Computed values

crystal & space group & case & expt. & method & result \\
\hline
6H-SiC & P63mc & +1.5% shear strain between [1-100] and [11-20] & unstrained SiC (α, 6H, P63mc): refractive index 2.67 & HSE06 & strong-absorption edge at α = 10 × 10⁴ cm⁻¹ 5.683 eV; reflectivity at 589 nm 18.48 %; refractive index n (λ = 589 nm) 2.508; extinction coefficient κ (λ = 589 nm) 0.000; refractive index n (λ = 193 nm) 3.634; extinction coefficient κ (λ = 193 nm) 0.490 \\
Hf5Ir & C2/m & - & - & OFR2 & DOS near EF (about ±0.2 eV) 1.053 states/eV per atom \\
TaRu2In & Fm-3m & sheared by +4.5% between the [110] and [001] axes & - & MACE-MPA-0 (machine-learned potential) & strain energy 14.15 meV atom⁻¹; shear stress σs 6.217 GPa \\
Sr5Ba & P4/mmm & - & - & PBEsol & lowest optical phonon frequency at Γ (imaginary shown as negative) 46.02 cm-1 \\
Sr2HfFeO6 & Fm-3m & - & - & HSE12 & total magnetic moment per atom 0.2 μB/atom \\
ScZr4TiGe4 & P4/m & - & - & PBEsol & C33 201.3 GPa; C44 106.9 GPa; ν_VRH 0.239; aggregate compressional wave velocity VP 5.955 km s⁻¹; S-wave velocity of the polycrystalline material 3.489 km s⁻¹; Debye temperature from elastic wave velocities 435.6 K \\
HfZrTi2S4Se4 & C2/m & - & - & rev-vdW-DF2 & cell volume per atom 22 A^3/atom \\
AgIrRh4Ni2Al8 & Imm2 & - & - & vdW-DF-cx & DOS near EF (about ±0.4 eV) 0.434 states/eV per atom \\